First-principles data

Within r²SCAN+rVV10, NdS(100) with an Y₅Si₃(101̄0) overlayer is found to have a work of separation (WoS) of 1.40 J/m², a closest atomic contact across the interface of 2.75 Å and a junction contact potential of 0.491 eV.